{"compound": "CaF2 (111) surface", "system": "reaction Ca* + 2 F* + 2 SiBr4(g) → Ca vacancy + CaBr2(g) + 2 SiFBr3(g) at a top Ca atom (originally bonded to 7 F), 1.52 nm² cell", "method": "RPBE//r2SCAN+rVV10", "remark": "r2SCAN+rVV10 missed its lab check on which materials etch", "overall reaction energy per atom removed [eV]": 3.32}
{"compound": "α-AlF3(01-12), six-coordinated site", "system": "reaction Al* + 3 F* + Sn(acac)2(g) → Al vacancy + AlF2(acac)(g) + SnF(acac)(g) at a top Al atom (originally bonded to 6 F), 1.92 nm² cell", "method": "r2SCAN+rVV10", "remark": "this method missed its lab check on which materials etch", "overall reaction energy per atom removed [eV]": 4.34}